In4Al2NSb3As2 [Pm, monoclinic]; r2SCAN+D4 (remark: doubtful: it includes the strain energy of another functional's geometry); energy of mixing ΔE_mix (reference states: In4Al2NSb5 and In4Al2NAs5, both in space group Pm) 0.927 meV per atom